Simulation summary

When the (11-20) surface of LiZnSnSbO6 [R3] is calculated with band alignment in G0W0 (on r²SCAN's bands) (remark: a learned potential puts a cut that couldn't be used 0.78 J/m² lower), the G0W0 ionization potential is 9.40 eV and the E_vac − E_CBM (G0W0, most stable face) is 4.91 eV. When the (01-12) surface of LiTm2PS2 [P-3m1] (against: TiO2) is calculated with G₀W₀@r²SCAN, with the vacuum from r²SCAN (remark: 4f levels left out), the G0W0 ionization potential is 5.33 eV and the E_vac − E_CBM (G_0W_0) is 3.70 eV. We ran band alignment in G0W0 (on r²SCAN's bands) on the (001) surface of Bi6NbO8Cl7 [P21/m] and found that its G0W0 ionization potential is 8.57 eV and its E_vac − E_CBM (G0W0, most stable face) is 5.26 eV. When the (011) surface of CsKSe2 [Pmmn, orthorhombic] is calculated with band alignment in G0W0 (on r²SCAN's bands) (remark: about 0.4 eV more on a face of like energy), the G0W0 ionization potential is 5.01 eV and the E_vac − E_CBM (G0W0, most stable face) is 1.52 eV. When the (110) surface of c-boron phosphide is calculated with band alignment in G0W0 (on r²SCAN's bands), the G0W0 ionization potential is 6.46 eV and the E_vac − E_CBM (G0W0, most stable face) is 4.31 eV. When the (0001) surface of cadmium hydroxyfluoride [P-3m1, trigonal] is calculated with band alignment in G0W0 (on r²SCAN's bands), the G0W0 ionization potential is 9.85 eV and the E_vac − E_CBM (G0W0, most stable face) is 4.95 eV. When the (101) surface of NaAlTe2 [I-42d, tetragonal] (against: water) is calculated with band alignment in G0W0 (on r²SCAN's bands) (remark: from the mean of two faces 0.4 eV apart; about 0.4 eV less on a face of like energy), the G0W0 ionization potential is 6.68 eV, the E_vac − E_CBM (G_0W_0) is 2.92 eV and the E(O2/H2O) − E_VBM (G0W0, pH 7) is 1.43 eV. When the (010) surface of PtBr2F2 [Pmna, orthorhombic] is calculated with band alignment in G0W0 (on r²SCAN's bands), the G0W0 ionization potential is 8.57 eV and the E_vac − E_CBM (G0W0, most stable face) is 6.70 eV. When the (10-1) surface of PbTi2O6 [C2/m, monoclinic] is calculated with band alignment in G0W0 (on r²SCAN's bands) (remark: about 0.3 eV more on a face of like energy), the G0W0 ionization potential is 8.20 eV and the E_vac − E_CBM (G0W0, most stable face) is 5.92 eV. We ran band alignment in G0W0 (on r²SCAN's bands) on the (100) surface of beta-lead monoxide (against: water) and found that its G0W0 ionization potential is 5.83 eV, its E_vac − E_CBM (G_0W_0) is 2.72 eV, its CBM energy above the H⁺/H₂ redox level at pH 7 (G₀W₀) is 1.31 eV, its E(O2/H2O) − E_VBM (G0W0, pH 7) is 0.58 eV and its min(HER margin, OER margin) at pH = 7 (G0W0, lowest-energy facet) is 0.58 eV. We ran band alignment in G0W0 (on r²SCAN's bands) on the (010) surface of RbTaNb2O8 [Cmcm, orthorhombic] (atoms: as cut) and found that its G0W0 ionization potential is 5.32 eV and its E_vac − E_CBM (G_0W_0) is 0.62 eV. We ran band alignment in G0W0 (on r²SCAN's bands) on the (010) surface of PbGaF7 [C2/m, monoclinic] and found that its G0W0 ionization potential is 13.32 eV and its E_vac − E_CBM (G0W0, most stable face) is 8.50 eV. When the (010) surface of BaGeN2 [Cmce, orthorhombic] is calculated with band alignment in G0W0 (on r²SCAN's bands), the G0W0 ionization potential is 2.97 eV and the E_vac − E_CBM (G0W0, most stable face) is -0.73 eV. We ran G₀W₀@r²SCAN, with the vacuum from r²SCAN on the (10-10) surface of NaTlF4 [P63mc, hexagonal] and found that its G0W0 ionization potential is 11.12 eV and its E_vac − E_CBM (G_0W_0) is 5.47 eV. When the (100) surface of LiGeSeS [P21/c] (against: water) is calculated with band alignment in G0W0 (on r²SCAN's bands), the G0W0 ionization potential is 6.16 eV, the E_vac − E_CBM (G_0W_0) is 3.15 eV, the CBM energy above the H⁺/H₂ redox level at pH 7 (G₀W₀) is 0.87 eV, the E(O2/H2O) − E_VBM (G0W0, pH 7) is 0.90 eV and the min(HER margin, OER margin) at pH = 7 (G0W0, lowest-energy facet) is 0.87 eV. When the (010) surface of NaPtAsS2 [Pca21, orthorhombic] (against: InP) is calculated with band alignment in G0W0 (on r²SCAN's bands), the G0W0 ionization potential is 6.87 eV, the E_vac − E_CBM (G_0W_0) is 4.49 eV, the G0W0 conduction band offset relative to InP for the most stable surface is 0.05 eV, the VBO for holes coming from InP (G₀W₀, most stable face) is 0.88 eV and the minimum carrier injection barrier from InP in G0W0 is 0.05 eV.